According to DFT-r2SCAN, CaSiN2 (Pna2_1) has a calculated band-gap energy of 3.91 eV. In the lab, CaSiN2 (orthorhombic, Pbca) shows an optical gap of 4.16 eV (approximate value, diffuse reflection spectrum). At the RPBE level, the (001) surface of Sm2NiBi4 (P-4m2) shows a RPBE adsorption energy of C of 3.58 eV, a RPBE Ead(CH3) of 1.00 eV and a RPBE adsorption energy difference ΔE_C − ΔE_CH3 of 2.58 eV. At the r2SCAN+rVV10 level, Tl3PaS4 (I-43m) shows a calculated band-gap energy of 0.96 eV. At the DFT-r2SCAN level, MgAu4 (I4/m) shows a density of 15.52 g/cm3, a decomposition energy (negative if stable) of 5 meV per atom, an E_coh per atom of 3.41 eV/atom and a DOS(EF) of 0.27 per eV per atom.